Na3TeF [Pm-3m] (temperature: 900, carriers: holes, doping: 19) was studied in phonons at Γ and the response to a field (r2SCAN+rVV10), where its static permittivity, as AMSET was given it equals 8.8 and its polar phonon's effective energy equals 30 meV.
Within phonons at Γ and the response to a field (r2SCAN+rVV10), chalcostibite CuSbS2 [Pnma] is found to have a static permittivity, as AMSET was given it of 23.0 and a polar phonon's effective energy of 24 meV.
Within phonons at Γ and the response to a field (r2SCAN+rVV10), monoclinic ordered Sr0.5Ca0.5O2 [C2] is found to have a static permittivity, as AMSET was given it of 8.2 and a polar phonon's effective energy of 53 meV.
Within phonons at Γ and the response to a field (r2SCAN+rVV10), tetragonal MgBeSn2As4 [I-4] is found to have a static permittivity, as AMSET was given it of 13.1 and a polar phonon's effective energy of 30 meV.
CaGa2S4 [Cccm] was studied in phonons at Γ and the response to a field (r2SCAN), where its static permittivity, as AMSET was given it equals 10.6 and its polar phonon's effective energy equals 34 meV.
CuZn2InSe4 [I-42m] (temperature: 600, bands: hse06, carriers: holes, doping: 19) was studied in phonons at Γ and the response to a field (r2SCAN), where its static permittivity, as AMSET was given it equals 11.1 and its polar phonon's effective energy equals 27 meV.
defect chalcopyrite CdIn2Se4 [I-4] was studied in phonons at Γ and the response to a field (r2SCAN+rVV10), where its static permittivity, as AMSET was given it equals 10.1 and its polar phonon's effective energy equals 23 meV.
orthorhombic ordered Mg0.4Cd0.2Zn0.4Se [Imm2] was studied in phonons at Γ and the response to a field (r2SCAN+rVV10), where its static permittivity, as AMSET was given it equals 8.3 and its polar phonon's effective energy equals 32 meV.
Within phonons at Γ and the response to a field (r2SCAN+rVV10), Mg2HgSe3 [Cc] is found to have a static permittivity, as AMSET was given it of 10.0 and a polar phonon's effective energy of 20 meV.
Within phonons at Γ and the response to a field (r2SCAN+rVV10), monoclinic ordered ZnSnSb0.5P1.5 [C2] is found to have a static permittivity, as AMSET was given it of 14.5 and a polar phonon's effective energy of 37 meV.
tetragonal ordered AgIn0.5Al0.5Te2 [I-4] was studied in phonons at Γ and the response to a field (r2SCAN+rVV10), where its static permittivity, as AMSET was given it equals 10.7 and its polar phonon's effective energy equals 21 meV.
Within phonons at Γ and the response to a field (r2SCAN), orthorhombic ordered MgSn0.5Ge0.5N2 [Pmn21] is found to have a static permittivity, as AMSET was given it of 9.2 and a polar phonon's effective energy of 86 meV.
Within phonons at Γ and the response to a field (r2SCAN+rVV10), orthorhombic Sc2TeS2 [Immm] is found to have a static permittivity, as AMSET was given it of 19.2 and a polar phonon's effective energy of 39 meV.
Within phonons at Γ and the response to a field (r2SCAN+rVV10), tetragonal ordered Mg0.2Zn0.8Se [I-4] (temperature: 900, bands: hse06, carriers: electrons, doping: 19) is found to have a static permittivity, as AMSET was given it of 8.7 and a polar phonon's effective energy of 33 meV.
Within phonons at Γ and the response to a field (r2SCAN+rVV10), tetragonal ordered Mg0.25Cd0.25Zn0.5Te [I-42m] is found to have a static permittivity, as AMSET was given it of 9.6 and a polar phonon's effective energy of 25 meV.
Within phonons at Γ and the response to a field (r2SCAN+rVV10), 1T-SnSe2 [P-3m1] is found to have a static permittivity, as AMSET was given it of 16.6 and a polar phonon's effective energy of 27 meV.